Ce3Ni3Sb4 in I-43d, #220, (110) facet; r²SCAN+rVV10 (remark: on (110), with the saddle 0.29 eV below the gas); dissociative adsorption barrier of gas-phase NH3 with the functional used in this calculation 0.00 eV